When monoclinic SrTi3O7 [P21/m, no. 11] (uniaxial [100] strain of -1%) is calculated with r2SCANh, the calculated VBM–CBM gap is 3.70 eV. We ran DFT (r2SCAN) on rhombohedral Nb8CuNi3Al12 [R-3m, no. 166] and found that its formation energy per atom is -0.55 eV atom⁻¹. When rhombohedral InGa3B3As7 [R3m, no. 160] is calculated with PET-MAD-S 1.6 (machine-learned potential), the bulk elastic modulus is 81 GPa. When cubic Cs2ScAgH6 [Fm-3m, no. 225] is calculated with BEEF-vdW, the CBM effective mass is 1.60 mₑ. When Mo3Sb [Pm-3n] (+3% biaxial strain in the (001) plane, other dimensions held) is calculated with PET-MAD-S 1.6 (machine-learned potential), the E(ε) − E(0) is 45.40 meV/atom and the mean in-plane stress σ∥ (positive = tensile) is 14.16 GPa. We ran DFT (PBEsol) on Fe3In4 [C2/m] and found that its formation energy per atom is 0.20 eV atom⁻¹. We ran MACE-MPA-0 (machine-learned potential) on rhombohedral NiGaSi2O6 [R3, no. 146] (R3 ordering, 50% unlike pairs) and found that its V/N is 10.8 Å^3/atom. When tetragonal Y4Co3Pt [P4/mmm, no. 123] is calculated with DFT (PBEsol), the net spin moment is 0.15 μB per atom.